hexagonal Mn<sub>5</sub>Si<sub>3</sub>(0001) surface (space group P6<sub>3</sub>/mcm, no. 193), top layer half a layer of Mn, then Mn<sub>3</sub>Si<sub>3</sub>; DFT (r2SCAN); sphere-integrated magnetic moment of the topmost manganese atoms: 3.55 μB
monoclinic HfO<sub>2</sub> (space group P2<sub>1</sub>/c, no. 14), Al<sub>Hf</sub>–N<sub>O</sub> complex; hybrid DFT (HSE06) (remark: Al_Hf–N_O(+4) has rearranged away from the named sites; the host may rearrange around Al_Hf(+1); the host may rearrange around N_O(+6); N_O(+6) may not be converged); complex binding energy (Fermi level at the host's own trapped hole's level, energy cost of separating the pair): 2.33 eV
NaAgZnF<sub>4</sub> (space group Imma, no. 74), self-localized hole; DFT (r2SCAN); self-trapping energy: 1.15 eV; energy level above the valence band maximum: 2.47 eV; energy cost of the lattice distortion: 1.32 eV; hopping energy barrier E<sub>hop</sub>: 0.33 eV
cubic In<sub>2</sub>O<sub>3</sub>, C<sub>O</sub>–Zr<sub>In</sub> complex; DFT (r2SCAN) (remark: at or just beyond a band edge in HSE06); charge-state transition level (0/-1) referenced to the VBM: 2.13 eV